- t-ZrO2 (101) slab in vacuum (P42/nmc, 5 cation layers), indexing cell 3.6 Å × 3.6 Å × 5.2 Å, NH3 uptake of 1 per 45 Å² per side: r2SCAN+rVV10 (remark: not checked against measurements) average metal–NH3 bond length of surface μ_1-NH3 2.35 angstrom, average Bader charge per surface NH3 with 1 cation neighbor 0.07 e, average bond length of 2-fold coordinated surface O 2.08 angstrom, mean Bader charge of 2-coordinate oxygen at the surface -1.32 e, average bond length of 3-fold coordinated surface O 2.19 angstrom, mean Bader charge of 3-coordinate oxygen at the surface -1.34 e